Simulation summary

compound & symmetry & system & theory & remark & result \\
\hline
TiN & Fm-3m & F on N's site at the top of the slip by 1/2[1-10] on (110) & r²SCAN & - & QTAIM charge of F in the site adjacent to the fault plane -0.88 e; d_min(F–X) at the site nearest the fault plane, X = any neighboring atom 2.145 angstrom; Q_Bader(F), far from the fault -0.90 e; shortest bond length of F in the bulk-like region away from the fault 2.304 angstrom; ΔV_rel at a site remote from the fault plane 4.3 Å3 \\
SiO2 (amorphous, Si-CH3 coverage 4.1 nm⁻²) & - & B atom (in BCl2; bonded to 2 Cl, and to C of the surface) of reacted BCl3 (split into CH3BCl2 (with CH3 from the slab, with no bond to the surface) and Cl (on Si)), surface coverage 0.69 nm⁻² & PBEsol ΔSCF on r²SCAN+rVV10 geometries & its lab check passed, but had no case like this; one small patch, and a learned potential made the glass; other products may be lower & B 1s BE (vs. E_vac of the adsorbate-free surface, one-point calibration to experiment) 197.72 eV \\
(010)-oriented YF3 surface & - & reaction Y* + 3 F* + Si(CH3)3(OCH3)(g) → Y vacancy + YF2(OCH3)(g) + SiF(CH3)3(g) at a top Y atom (originally bonded to 8 F), 1.66 nm² supercell & RPBE//r²SCAN+rVV10 & r2SCAN+rVV10 missed its lab check on which materials etch & total reaction energy per atom removed 3.49 eV \\
O2 on fluorinated anatase TiO2(101), 5.2 terminal + 5.2 bridging F per nm² & - & associative (non-dissociative) adsorption at 0.86 nm⁻² & ωB97M-V//r²SCAN+rVV10 & not checked against measurements & adsorption energy, negative when adsorption is favourable -0.13 eV \\
aqueous cleavage of the In-O bond of In(OH)2(H2O)-OZn(OH)(H2O)2 (a cluster model of an oxide of In, Ga, Zn or Sn, such as IGZO or ITO) by HF & - & 3 additional explicit waters, etchant concentration 1 mol/L, via initial coordination of the entering group to the metal & B3LYP-D4/C-PCM & this method missed its lab check; the metal has fewer neighbors than in many solids, so may react far more easily than its film; the metal may hold too few waters; ωB97M-V's barriers on metals are below measured ones; forms with a further bridge, which can be much lower, were left out & Gibbs free energy increase at 25 °C between the two points that define the ωB97M-V barrier 30.0 kJ mol⁻¹ \\
a-Ga2O3 & - & Ga atom (neighbours O at 1.86, 1.89, 1.93, 1.96 and 2.00 Å; nearest metal Ga at 2.86 Å; 3.91 Å from the defect) at interstitial H (charge +1; as a hydroxyl; nearest metals Ga at 2.2 Å, Ga at 2.3 Å, Ga at 2.6 Å, Ga at 2.9 Å and Ga at 2.9 Å) & r²SCAN ΔSCF & not checked against measurements; a learned potential made the glass; includes a lasting rearrangement of the glass; without the cell's charged background, about 0.2 eV higher per unit of positive charge & Ga 2p core-level binding energy shift relative to the Ga average in the defect-free film -0.15 eV \\
monoclinic HfO2 & P21/c & W on Hf's site, in its lowest form at each charge & DD-r²SCAN & the supercell may bias an open shell's anisotropy; not checked against measurements & lowest eigenvalue of the elastic dipole tensor in charge state 0 (positive for lattice expansion) -5.0 eV; median of the three elastic dipole tensor eigenvalues for the defect with charge 0 (positive when the crystal tends to expand) -4.0 eV; P1 in the 0 charge state (elastic dipole principal values ordered P1 ≥ P2 ≥ P3, positive for dilatation of the crystal) -1.8 eV \\
aqueous conversion of [Co(C5H7O2)(H2O)4]⁺ (octahedral, quartet, ligand bound by 2 carbonyl O) to [Co(C5H7O2)(H2O)3]⁺ (trigonal bipyramidal, quartet, ligand bound by 2 carbonyl O) & - & balanced by liquid water; ligand, in any protonation state: acetylacetonate & ωB97M-V/SMD//B3LYP-D4 with no outer waters & not checked against measurements & standard Gibbs free energy change at 25 °C 12.4 kJ mol⁻¹ \\
bare CoSi2(111), ending in a Si-Co-Si trilayer & - & N atom (bonded to 2 C and Si) of intact adsorbed SiH(NMe2)3, coverage 0.91 per nm² & PBEsol ΔSCF on r²SCAN+rVV10 geometries & its lab check passed, but had no case like this; at best metastable, as a reacted form is lower; the hole is probably overscreened in this small cell; a charge-transfer final state, so the main line may lie higher & N 1s core-level binding energy relative to EF (calibrated against one experimental peak) 400.14 eV \\
homogeneous gas reaction in which WOF4 and SiH2Cl2 swap ligands to yield WOClF3 and SiH2ClF & - & - & transition-state theory with Eckart tunneling on ωB97M-V//ωB97X-D3(BJ) & not checked against measurements; part of the path wasn't followed, so the barrier may be higher & log10 rate constant (cm3 molecule-1 s-1, 100 °C, high-P limit) -21.6; log10 rate constant (cm3 molecule-1 s-1, 200 °C, high-P limit) -20.1; log10 rate constant (cm3 molecule-1 s-1, 300 °C, high-P limit) -19.1; log10 rate constant (cm3 molecule-1 s-1, 400 °C, high-P limit) -18.4 \\
bare β-Si3N4(0001) & - & surface Si atom (bonded to 3 N, and to O of the adsorbate; 0.3 Å below the adsorbate-free surface's top heavy atom) beside reacted acetic acid (split into C2H3O (on N and Si) and OH (on Si)), coverage 0.67 per nm² & r²SCAN+rVV10 & the surface is metastable, as it has a lower form; other products may be lower & Si-N bond length (min) 1.62 angstrom; d_max(Si–N) 1.79 angstrom; Si–O(ads) bond length 1.73 angstrom \\
Ru(C2H5)Cp(CO)2 adsorbed on Ru(0001) precovered with 10.1 O per nm² & - & supercell area of 1.59 nm² & optB88-vdW//rev-vdW-DF2 & a rough estimate, and no saddle; the path's top lies elsewhere & penetration barrier through the adlayer, relative to the gas-phase molecule 0.55 eV \\
the gas-phase dissociation GaHF2⁻ → GaHF⁻ + F & - & - & ωB97M-V//ωB97X-D3(BJ) & not checked against measurements & dissociation energy D_0 4.64 eV \\
γ-InSe & R3m, rhombohedral & chlorine atom occupying a selenium lattice site (Cl_Se), at the 3a Wyckoff position with 3 In nearest neighbours, average distance 2.65 Å & DD-RSH-CAM & a charge may not be stable; this method missed its lab check & (+1/−1) transition level above the valence band 1.35 eV; (+1/−1) transition level below the conduction band 0.10 eV \\
the reaction CH2CHCH2O* → CH2CHCHO* + H* on Rh(111) & - & - & harmonic transition-state theory on RPBE//rev-vdW-DF2 & - & base-10 logarithm of the forward reaction rate constant in s⁻¹ at 200 °C 11.7; base-10 logarithm of the forward reaction rate constant in s⁻¹ at 300 °C 11.9; base-10 logarithm of the forward reaction rate constant in s⁻¹ at 400 °C 12.1; lg(k_rev/s⁻¹) at 300 °C, site-normalised, unit coverages 6.1 \\
the gas-phase reaction MgCl(OiPr) → MgCl + OiPr & - & - & a collision-limit estimate on ωB97M(2)//PBE0-D3(BJ) & not checked against measurements & common logarithm of an upper bound on the high-pressure-limit rate constant in s⁻¹ at 200 °C -24.8; common logarithm of an upper bound on the high-pressure-limit rate constant in s⁻¹ at 300 °C -17.3; common logarithm of an upper bound on the high-pressure-limit rate constant in s⁻¹ at 400 °C -12.0 \\
protolytic elimination of HI from MoO2I2 + HCl to form MoO2ClI in the gas phase & - & - & ωB97M-V//ωB97X-D3(BJ) & this method missed its lab check on transition metals' reaction enthalpies & ΔH_rxn at 298 K -2.0 kJ mol⁻¹; ΔG_rxn (100 °C, 1 bar) -5.3 kJ mol⁻¹; ΔG_rxn (200 °C, 1 bar) -6.3 kJ mol⁻¹; ΔG_rxn (300 °C, 1 bar) -7.4 kJ mol⁻¹; ΔG_rxn (400 °C, 1 bar) -8.5 kJ mol⁻¹ \\
Al-terminated (001) surface of θ-CuAl2 with one first-layer Al atom replaced by S & - & - & rev-vdW-DF2 & metastable, as the impurity lies lower away from the site & height of S relative to the top atomic plane of the clean surface 0.22 angstrom; S off-centering distance 0.31 angstrom; shortest S–Al distance 2.38 angstrom; shortest S–Cu distance 2.45 angstrom; net Bader charge of S -1.06 e; maximal displacement magnitude among host atoms 0.55 angstrom \\
gas-phase ion-pair formation e⁻ + Mo(C4H6)(CO)2 → Mo(CO)2⁻ + 1,3-C4H6⁺ + e⁻ & - & ligand: butadiene & B2GP-PLYP-D3(BJ)//ωB97X-D3(BJ) & not checked against measurements & thermochemical threshold Eth(0 K) 10.71 eV \\
bare, unpassivated (110) NiAl & - & surface Ni atom (bonded to 6 Al and 4 Ni; 0.2 Å below the surface's top heavy atom; one of 8 alike) & PBEsol ΔSCF on r²SCAN+rVV10 geometries & its lab check passed, but had no case like this & Ni 2p3/2 core-level binding energy relative to EF (calibrated against one experimental peak) 852.48 eV; XPS chemical shift of Ni 2p3/2 from the substrate component -0.39 eV \\
polar orthorhombic (Pca21) ZrO2 with Ti on 6.25% of the cation sites & - & (001) film at -1% biaxial strain, one quasi-random Zr30Ti2O64 cell, uniform polarization reversal with oxygen crossing the cation planes, through Pbcm & LDA & the same calculation in r2SCAN+rVV10 missed its lab check; real films switch at far lower fields & intrinsic Ec from the steepest slope of the path (forward) 14.7 MV/cm; intrinsic coercive field from the maximum slope of the switching path, backward 14.7 MV/cm \\
Ir & Fm-3m, cubic & Cu substituting for Ir at the (111) coherent twin boundary & r²SCAN & this method missed its lab check & change in fault energy per 1% of sites, estimated for a dilute random solid solution -6.0 mJ/m² \\
non-crystalline In–Ga–Zn oxide with [In]:[Ga]:[Zn] = 2:1:1 & - & O atom (bonded to 1 In and 2 Ga; 2.85 Å from the defect) at an O vacancy (charge 0; the missing O was bonded to 1 In, 1 Ga and 1 Zn; nearest metals Ga at 1.4 Å, In at 1.8 Å, Zn at 2.0 Å, In at 3.6 Å and In at 3.8 Å) & r²SCAN & such values missed their lab check; a learned potential made the glass & oxygen-17 quadrupolar coupling C_Q 4.96 MHz; electric field gradient asymmetry parameter 0.45 \\
MoCl5 on the bare RuO2(110) surface & - & associative (non-dissociative) adsorption at 0.85 nm⁻² & rev-vdW-DF2 & at best metastable, as a reacted form is lower in r2SCAN+rVV10 & shortest interfacial Cl-Ru bond, adsorbate Cl to substrate Ru 2.41 angstrom \\